1. tetragonal RbLiHgTe2 [#119]: DFT (LDA) (remark: doubtful) mean electronic relative permittivity 8.348, long-wavelength refractive index (mean over directions) 2.889